| formula | symmetry | system | theory | remark | result |
|---|---|---|---|---|---|
| HfO2 | Pca21 | Ta on Hf's site next to Zr on Hf's site, charge 0, spin 1/2, about C1 symmetry, nucleus: O with 3 Hf at 2.12 to 2.24 Å and 1 Ta at 2.13 Å, 2.13 Å from the atom with the most spin | DD-PBE0 on HSE06 geometries | the electron may be partly the host's own | isotropic hyperfine parameter a for ¹⁷O 0.97 MHz; ¹⁷O anisotropic hfi parameter (A∥ − a)/2 -4.44 MHz; C_Q(¹⁷O) -1.85 MHz; integrated spin magnetization in the atom's Voronoi volume 0.041 electrons |
| alpha-Al2O3 | R-3c, rhombohedral | pair made of substitutional chlorine on the oxygen site and substitutional gallium on the aluminum site, charge +2, spin 1/2, about C1 symmetry, nucleus: O with 3 Al at 1.86 to 2.01 Å, with the most spin | DFT-HSE06 | - | isotropic hyperfine parameter a for ¹⁷O -51.8 MHz; ¹⁷O anisotropic hfi parameter (A∥ − a)/2 -96.6 MHz; C_Q(¹⁷O) -9.76 MHz; EFG asymmetry parameter η 0.28; integrated spin magnetization in the atom's Voronoi volume 0.605 electrons; site-projected net spin of s character (PAW sphere) 0.011 electrons |
| monoclinic ZrO2 | P21/c, monoclinic | substitutional bismuth on the zirconium site, charge 0, spin 1/2, about C1 symmetry, nucleus: O with 3 Zr at 2.16 to 2.24 Å and 1 Bi at 2.27 Å, 2.27 Å from the atom with the most spin | DD-PBE0 on HSE06 geometries | this charge is never the stable one | isotropic hyperfine parameter a for ¹⁷O -55.3 MHz; ¹⁷O anisotropic hfi parameter (A∥ − a)/2 -22.6 MHz; C_Q(¹⁷O) -2.50 MHz; integrated spin magnetization in the atom's Voronoi volume 0.137 electrons |